Computed values

| Crystal | Symmetry | Case | Functional | Electronic DOS in a window of about ±0.2 eV centered on the Fermi energy [states/eV per atom] | Spin polarization P close to the Fermi level [%] | Maximum spin magnetic moment on a single atom [μ_B] |
|---|---|---|---|---|---|---|
| tetragonal PtCoFe6 | P4/mmm, No. 123 | under uniaxial strain of -1% in the [110] direction | revPBE | 0.618 | -46.56 | 2.722 |